Simulation summary

Compound	Symmetry	Case	Method	Binding energy (positive if they attract) (Al_Hf(0) + Zr_Hf(0) → Al_Hf–Zr_Hf(0)) [eV]	Binding energy (positive if they attract) (Al_Hf(-1) + Zr_Hf(0) → Al_Hf–Zr_Hf(-1)) [eV]
HfO2	Pca2_1	Al(Hf)-Zr(Hf)	r2SCAN	0.01	0.03